According to DFT (r2SCAN), Cu2In2Sn (No. 15) has an electron occupation of the 3d subshell per copper atom of 9.7, a DOS-weighted average of E − EF over occupied Cu 3d states of -3.46 eV, an electron occupation of the 5s subshell per indium atom of 1.3, a DOS-weighted average of E − EF over occupied In 5s states of -5.33 eV, an electron occupation of the 5p subshell per indium atom of 2.1 and a DOS-weighted average of E − EF over occupied In 5p states of -3.43 eV.

According to DFT (r2SCAN), ZrTiInAl (P4mm) has an electron occupation of the 5p subshell per indium atom of 2.4, a DOS-weighted average of E − EF over occupied In 5p states of -2.96 eV, an electron occupation of the 3p subshell per aluminum atom of 2.3 and a DOS-weighted average of E − EF over occupied Al 3p states of -2.75 eV.

At the DFT (r2SCAN) level, Fe2Co3Ni4 (No. 12) shows an electron occupation of the 3d subshell per iron atom of 6.7, a DOS-weighted average of E − EF over occupied Fe 3d states of -3.28 eV, an electron occupation of the 3d subshell per cobalt atom of 7.8, a DOS-weighted average of E − EF over occupied Co 3d states of -2.74 eV, an electron occupation of the 3d subshell per nickel atom of 8.8 and a DOS-weighted average of E − EF over occupied Ni 3d states of -2.34 eV.

According to r²SCAN+rVV10, C22H36MnN6O12 (No. 2) has an electron occupation of the 2p subshell per carbon atom of 2.5, an occupied C 2p band centre relative to the VBM of -6.51 eV, an electron occupation of the 2p subshell per oxygen atom of 4.7 and an occupied O 2p band centre relative to the VBM of -5.12 eV.

According to DFT (r2SCAN), La3Mg11 (No. 71) has an electron occupation of the 5d subshell per lanthanum atom of 3.0, a DOS-weighted average of E − EF over occupied La 5d states of -1.22 eV, an electron occupation of the 4f subshell per lanthanum atom of 0.1 and a DOS-weighted average of E − EF over occupied La 4f states of -0.75 eV.

At the DFT (r2SCAN) level, Pd3B (No. 62) shows an electron occupation of the 4d subshell per palladium atom of 9.2, a DOS-weighted average of E − EF over occupied Pd 4d states of -3.15 eV, an electron occupation of the 2p subshell per boron atom of 2.3 and a DOS-weighted average of E − EF over occupied B 2p states of -4.80 eV.

At the DFT (r2SCAN) level, Sc2FeGa8 (No. 123) shows an electron occupation of the 4p subshell per gallium atom of 2.1 and a DOS-weighted average of E − EF over occupied Ga 4p states of -3.93 eV.

At the DFT (r2SCAN) level, TaNb4W3 (No. 53) shows an electron occupation of the 5d subshell per tantalum atom of 4.0, a DOS-weighted average of E − EF over occupied Ta 5d states of -1.88 eV, an electron occupation of the 4d subshell per niobium atom of 4.3, a DOS-weighted average of E − EF over occupied Nb 4d states of -1.90 eV, an electron occupation of the 5d subshell per tungsten atom of 4.9 and a DOS-weighted average of E − EF over occupied W 5d states of -2.07 eV.

At the DFT (r2SCAN) level, YRh3Ga2 (No. 191) shows an electron occupation of the 4d subshell per yttrium atom of 1.8, a DOS-weighted average of E − EF over occupied Y 4d states of -2.37 eV, an electron occupation of the 4d subshell per rhodium atom of 8.4, a DOS-weighted average of E − EF over occupied Rh 4d states of -2.38 eV, an electron occupation of the 4s subshell per gallium atom of 1.1 and a DOS-weighted average of E − EF over occupied Ga 4s states of -7.10 eV.

At the DFT (r2SCAN) level, YPd3Au4 (I4/mmm) shows an electron occupation of the 4d subshell per yttrium atom of 2.0, a DOS-weighted average of E − EF over occupied Y 4d states of -3.77 eV, an electron occupation of the 4d subshell per palladium atom of 9.4, a DOS-weighted average of E − EF over occupied Pd 4d states of -2.44 eV, an electron occupation of the 5d subshell per gold atom of 9.7 and a DOS-weighted average of E − EF over occupied Au 5d states of -4.56 eV.

According to DFT (r2SCAN), VFe2AlB4 (Pmmm) has an electron occupation of the 2p subshell per boron atom of 2.6 and a DOS-weighted average of E − EF over occupied B 2p states of -6.11 eV.

According to r²SCAN+rVV10, K3Ce3HfS8 (No. 166) has an electron occupation of the 3p subshell per potassium atom of 6.0, an occupied K 3p band centre relative to the VBM of -14.45 eV, an electron occupation of the 5d subshell per cerium atom of 1.7, an electron occupation of the 4f subshell per cerium atom of 1.2, an occupied Ce 4f band centre relative to the VBM of -0.32 eV and an electron occupation of the 5d subshell per hafnium atom of 2.5.